Computed values

Within PBE, the Ga₂NP(112̄0) surface in P3m1, trigonal (3.6 Å thick layer) is found to have a conduction band minimum below the vacuum level of 3.15 eV.
the cotunnite-type calcium dihydride(010) surface in Pnma, orthorhombic (5.3 Å thick layer) was studied in PBEsol, where its conduction band minimum below the vacuum level equals 1.17 eV.
Within PBEsol, a sheet of SrPSe₃ is found to have a conduction band minimum below the vacuum level of 3.68 eV.
Within PBE+D3, the (010) surface of InGa2As3 in Imm2 (12.5 Å film) is found to have a conduction band minimum below the vacuum level of 3.96 eV.
Within rev-vdW-DF2, a (110) film of PbS (about 8 Å thick, with Zn for the outermost Pb) is found to have a conduction band minimum below the vacuum level of 5.32 eV.
A (100) film of gallium aluminum oxide GaAlO₃ (ca. 12 Å thick, in the ordered crystal's own setting) was studied in HSE06@PBE, where its conduction band minimum below the vacuum level equals 3.45 eV.
A sheet of magnesium tin oxide MgSn₅O₆ in Pm, monoclinic (1-layer slab) was studied in LDA (remark: doubtful), where its conduction band minimum below the vacuum level equals 2.49 eV.
Within LDA, a sheet of HfPtS4 is found to have a conduction band minimum below the vacuum level of 5.05 eV.
A (001) film of AgCl (about 11 Å thick, with Li for the outermost Ag) was studied in PBE+D3, where its conduction band minimum below the vacuum level equals 3.40 eV.
Within LDA, the ordered GaP₀.₅As₀.₅(112̄0) surface in P3m1, trigonal (7.8 Å thick layer) is found to have a conduction band minimum below the vacuum level of 4.09 eV.
Within PBEsol, the (100) surface plane of LaCuOSe (lanthanum copper oxyselenide) in P4/nmm, tetragonal (4.0 Å thick layer) is found to have a conduction band minimum below the vacuum level of 2.89 eV.
Within LDA, the zircon-type thorium(IV) silicate(110) surface (7.6 Å thick layer) is found to have a conduction band minimum below the vacuum level of 3.28 eV.